DFT results

When a Mo monomer on Rh(100) is calculated with RPBE (remark: the same calculation in r2SCAN+rVV10 missed its lab check on barriers), the hopping barrier along the easiest diffusion direction is 1.195 eV and the activation barrier for atomic exchange between the adatom and the surface layer is 0.816 eV.